Q: What does PBEsol give for Mo2 Ni1 W1 (No. 35) (+1.6% [100] uniaxial strain, lateral dimensions fixed)?
A: The density of states within about 0.2 eV of the Fermi level is 0.801 states/eV per atom, the mean Fermi velocity is 4.536 10⁵ m/s, the energy relative to the unstrained cell is 3.956 meV/atom and the uniaxial stress, positive in tension is 5.875 GPa.

Q: What does PBE give for Co1 Ni3 Pd2 (No. 38) (-3.6% biaxial (001) strain at constant perpendicular cell length)?
A: The density of states within about 0.2 eV of the Fermi level is 1.284 states/eV per atom, the spin polarisation near the Fermi level is -74.55 %, the largest spin moment on one atom is 1.836 μB, the energy relative to the unstrained cell is 45.03 meV/atom and the mean in-plane stress, positive in tension is -17.61 GPa.

Task: estimate the PBE result for VNbCN (P3m1) (+3% biaxial strain in the (11-20) plane).
Answer: density of states within about 0.2 eV of the Fermi level 0.533 states/eV per atom, mean Fermi velocity 3.261 10⁵ m/s, energy relative to the unstrained cell 32.61 meV/atom and mean in-plane stress, positive in tension 16.91 GPa

Task: estimate the PBE result for antiperovskite Fe3RhN (+1% biaxial (001) strain at constant perpendicular cell length) (remark: doubtful).
Answer: density of states within about 0.2 eV of the Fermi level 0.782 states/eV per atom and spin polarisation near the Fermi level -58.00 %

Q: What does PBEsol give for F1 H2 In1 (No. 123) (uniaxially strained by +0.75% along [001])?
A: The density of states within about 0.2 eV of the Fermi level is 0.069 states/eV per atom, the energy relative to the unstrained cell is 0.559 meV/atom and the uniaxial stress, positive in tension is 1.640 GPa.

Task: estimate the PBE result for VNb2CN2 (P-6m2) (on the lattice of TaNb2CN2).
Answer: density of states within about 0.2 eV of the Fermi level 0.478 states/eV per atom

Q: What does PBE give for Ba1 Cu1 P1 (No. 194) (+1% [0001] uniaxial strain, lateral dimensions fixed)?
A: The density of states within about 0.2 eV of the Fermi level is 0.219 states/eV per atom.

Q: What does PBEsol give for V1 Zr7 (No. 187)?
A: The density of states within about 0.2 eV of the Fermi level is 0.987 states/eV per atom, the spin polarisation near the Fermi level is 10.13 % and the largest spin moment on one atom is 1.212 μB.

Task: estimate the r2SCAN result for Fe2 Si2 Zr1 (No. 139) (-2.4% (001) biaxial strain).
Answer: density of states within about 0.2 eV of the Fermi level 0.933 states/eV per atom

Task: estimate the LDA result for Cu2 Ir1 N6 Re1 (No. 148) (pressure: 8 GPa).
Answer: density of states within about 0.2 eV of the Fermi level 0.555 states/eV per atom

Task: estimate the PBE result for Ni1 Pd2 Sn1 (No. 59).
Answer: density of states within about 0.2 eV of the Fermi level 0.497 states/eV per atom

Q: What does revPBE give for Pt2NI (P-4m2)?
A: The density of states within about 0.2 eV of the Fermi level is 0.472 states/eV per atom and the mean Fermi velocity is 2.587 10⁵ m/s.

Task: estimate the PBE result for MoN (P63/mmc) (+1% biaxial strain in the (0001) plane).
Answer: density of states within about 0.2 eV of the Fermi level 0.414 states/eV per atom, energy relative to the unstrained cell 4.152 meV/atom and mean in-plane stress, positive in tension 6.769 GPa

Q: What does r2SCAN give for Ga2 La3 Pb3 Tl1 (No. 143)?
A: The density of states within about 0.2 eV of the Fermi level is 0.616 states/eV per atom.

Q: What does r2SCAN give for Co5Ge2Si3 (P4/mmm)?
A: The density of states within about 0.2 eV of the Fermi level is 0.287 states/eV per atom, the spin polarisation near the Fermi level is -9.20 % and the largest spin moment on one atom is 0.928 μB.

Task: estimate the LDA result for As2 S2 Sc2 Zr1 (No. 47) (+3% (010) biaxial strain).
Answer: density of states within about 0.2 eV of the Fermi level 0.408 states/eV per atom, energy relative to the unstrained cell 28.13 meV/atom and mean in-plane stress, positive in tension 6.792 GPa

Task: estimate the PBEsol result for Eu1 Pb1 S2 (No. 166) (at the lattice parameters of YbPbS2) (remark: doubtful).
Answer: density of states within about 0.2 eV of the Fermi level 0.195 states/eV per atom and spin polarisation near the Fermi level 97.25 %

Q: What does PBEsol give for HoFe2Sn2 (I4/mmm) (on the lattice of HoRu2Sn2)?
A: The density of states within about 0.2 eV of the Fermi level is 1.976 states/eV per atom, the spin polarisation near the Fermi level is -73.22 % and the largest spin moment on one atom is 3.504 μB.

Task: estimate the optB88-vdW result for N3 Ru2 Zr1 (No. 139).
Answer: density of states within about 0.2 eV of the Fermi level 0.595 states/eV per atom, spin polarisation near the Fermi level -9.98 % and largest spin moment on one atom 0.531 μB

Task: estimate the PBE+D3(BJ) result for 1T'-tantalum ditelluride.
Answer: density of states within about 0.2 eV of the Fermi level 0.365 states/eV per atom

Task: estimate the PBE result for ordered Al0.5Ga0.5Sb (No. 123).
Answer: density of states within about 0.2 eV of the Fermi level 0.544 states/eV per atom and mean Fermi velocity 8.489 10⁵ m/s

Q: What does PBE give for face-centered cubic palladium?
A: The density of states within about 0.2 eV of the Fermi level is 2.230 states/eV per atom, the mean Fermi velocity is 2.758 10⁵ m/s, the shear modulus (Hill average) is 43.10 GPa, the Young's modulus (Hill average) is 119.1 GPa, the elastic constant C11 is 200.5 GPa and the elastic constant C12 is 151.7 GPa.
As measured, it has a shear modulus of 43 GPa (polycrystal, 298 K, coarse-grained, ultrasonic), a Young's modulus of 123 GPa (polycrystal, conventional grain size), a C11 of 224 GPa (fcc) and a C12 of 176.04 GPa (fcc, single crystal, 300 K, adiabatic).

Q: What does PBE give for C54-titanium disilicide (pressure: 7.5 GPa)?
A: The density of states within about 0.2 eV of the Fermi level is 0.357 states/eV per atom.

Task: estimate the revPBE result for a two-dimensional crystal of Re1 S1 Se1.
Answer: density of states within about 0.2 eV of the Fermi level 0.914 states/eV per atom and mean in-plane Young's modulus of the sheet 55.76 N/m